Simulation summary

DD-RSH-CAM gives a neutral aluminum interstitial (Al<sub>i</sub>) in Y<sub>4</sub>Al<sub>4</sub>O<sub>11</sub> (space group Pm, #6) (38-atom host supercell) (remark: doubtful) a calculated widest gap near the Fermi level of 1.719 eV.
BEEF-vdW predicts that the (010) surface of CuBSSe (space group Cc) (14.4 Å film) has an electron affinity of 4.06 eV.
optB88-vdW gives a 2D slab of SnPt<sub>2</sub>S<sub>2</sub>Se<sub>4</sub> (space group C2/m, #12) (number of layers: 1) an electron affinity of 4.57 eV.
DFT-LDA predicts that a gallium-for-silicon substitution (GaSi) in CsCl-type CoSi (space group Pm-3m, #221) (1 in every 16 substituted) has a density of states within about 0.4 eV of the Fermi level of 0.788 states/eV per atom, a spin polarisation near the Fermi level of -14.09 %, a net spin moment of the cell of 5.019 μB and a largest spin moment on one atom of 0.363 μB.
DFT (PBEsol) predicts that a neutral vacant antimony site (VSb) (site 6 of 7) in InAl<sub>6</sub>Sb<sub>7</sub> (space group R3m, #160) (42-atom host supercell, chemical potentials taken from the elemental phases) has a formation energy of 3.22 eV.
rev-vdW-DF2 gives the (100) SrPdMnGe<sub>2</sub> surface (space group I-4m2, #119) (8.5 Å thick film) a density of states within about 0.2 eV of the Fermi level of 0.502 states/eV per atom, a spin polarisation near the Fermi level of 14.24 % and a largest spin moment on one atom of 3.355 μB.
DFT (r2SCAN) gives the (010) surface of HfZr2MoC4 (space group C2/m) (8.1 Å film) a work function of 3.33 eV.
DFT (r2SCAN) gives an aluminum-for-zinc substitution (AlZn) (site 2 of 3) in CaSc<sub>2</sub>Zn<sub>9</sub> (space group C2/m, #12) (1 in every 27 substituted) a lattice constant a of 9.147 Å, a lattice constant b of 5.282 Å, a lattice constant c of 8.887 Å, a mean distance from the doped site to its 6 nearest neighbours of 2.636 Å and a change in volume per atom of 0.317 %.
PBEsol+SOC predicts that CsLi<sub>5</sub>Bi<sub>2</sub> (space group P3m1, #156) (remark: doubtful: it includes the strain energy of another functional's geometry) has a formation energy of -0.46 eV/atom.
TM gives the (010) Pd<sub>4</sub>Te surface (space group Fdd2, #43) (6.6 Å thick film) a density of states within about 0.2 eV of the Fermi level of 0.765 states/eV per atom.
HSEsol gives a (110)-oriented film of CuAl<sub>5</sub> (approximately 9 Å thick, {111} in cubic notation, with gallium replacing the outermost aluminum) a work function of 4.10 eV.
DFT (r2SCAN) predicts that the (001) surface of ZnVO3 (space group P-1) (15.0 Å film) has a magnetic moment of 0.20 μB/atom.
DFT (PBEsol) gives a chromium-for-nickel substitution (CrNi) in La<sub>2</sub>NiPtO<sub>6</sub> (space group C2/m, #12) (1 in every 4 substituted) (remark: not the ground state) a net spin moment of the cell of 8 μB.
WC gives V<sub>5</sub>Ga<sub>2</sub>Si (space group I4/mcm, #140) a density of states within about 0.4 eV of the Fermi level of 0.632 states/eV per atom.
hybrid DFT (HSE06) gives the (001) Ruddlesden–Popper K<sub>2</sub>NiF<sub>4</sub> surface (19.4 Å thick film) (remark: not the ground state) a surface energy of 0.19 J/m2.
rVV10 gives a 2D slab of TeAsCl (space group P3m1, #156) (number of layers: 1) an electron effective mass of 0.16 m_e.
HSEsol gives a neutral manganese interstitial (Mn<sub>i</sub>) in AgMnTiS<sub>4</sub> (space group Imma, #74) (28-atom host supercell) a net spin moment of the cell of 5.339 μB and a largest spin moment on one atom of 4.214 μB.
DFT (r2SCAN) gives a neutral vacant nickel site (VNi) in MoNiCu (space group P-6m2, #187) (36-atom host supercell) a density of states within about 0.4 eV of the Fermi level of 0.480 states/eV per atom.
EAM (force field) predicts that the (001) CoAl surface (space group P2<sub>1</sub>3, #198) (6.8 Å thick film) has a surface energy of 2.63 J/m2.
hybrid DFT (HSE06) gives an arsenic-for-bismuth substitution (AsBi) in La<sub>3</sub>CoBi (space group I4/mcm, #140) (1 in every 6 substituted) a density of states within about 0.4 eV of the Fermi level of 0.526 states/eV per atom.
hybrid DFT (HSE06) predicts that the (100) surface of Ru6Pt (space group C2/m) (8.8 Å film) has a calculated band gap of 0.00 eV.
hybrid DFT (HSE06) predicts that the (110) TiTaMoRh surface (space group F-43m, #216) (4.4 Å thick film) has a calculated band gap of 0.00 eV.
DFT (PBEsol) gives a neutral Te-on-Cd antisite (site 4 of 6) in Cd2STe (space group P3m1) (36-atom cell, from the pure elements) a formation energy of 2.05 eV.
DFT (r2SCAN) gives Hf<sub>3</sub>Ta<sub>2</sub>NbN<sub>6</sub> (space group P3m1, #156) a lattice constant a of 3.040 Å and a lattice constant c of 16.61 Å.
hybrid DFT (HSE06) predicts that neutral hafnium on the niobium site (HfNb) in HfNbRh<sub>6</sub> (space group P4/mmm, #123) (32-atom host supercell, chemical potentials taken from the elemental phases) (remark: doubtful: it includes the strain energy of another functional's geometry) has a formation energy of -0.84 eV.
DFT (PBEsol) gives the (110) surface of MnFe3 (space group P4/mmm) (7.8 Å film) a magnetic moment of 2.00 μB/atom.
DFT (PBEsol) predicts that the (11-20) KPtO<sub>6</sub>I surface (space group P312, #149) (5.2 Å thick film) has an electron affinity of 4.94 eV.
PBEsol+DMFT predicts that the (100) surface of MnAg3S4 (space group I-42m) (14.0 Å film) has a largest lasting moment of a d shell in the paramagnet of 2.842 μB and a largest instantaneous moment of a d shell of 3.193 μB.
MACE-MPA-0 (machine-learned potential) predicts that neutral indium on the nickel site (InNi) (site 1 of 2) in Co<sub>3</sub>Ni<sub>3</sub>In<sub>2</sub> (space group Amm2, #38) (32-atom host supercell, chemical potentials taken from the elemental phases) has a formation energy of 0.90 eV.
DFT (r2SCAN) gives a (001)-oriented film of BaSr (~10 Å thick, outermost Sr replaced by Ca) a density of states within about 0.2 eV of the Fermi level of 1.392 states/eV per atom.
DFT (r2SCAN) gives TiCo4Ge6 (space group I-42m) a density of states within about 0.4 eV of the Fermi level of 0.528 states/eV per atom.
DFT (r2SCAN) predicts that a cadmium-for-lead substitution (CdPb) in PbO<sub>2</sub> (space group Pnma, #62) (1 in every 8 substituted) has a density of states within about 0.4 eV of the Fermi level of 0.795 states/eV per atom.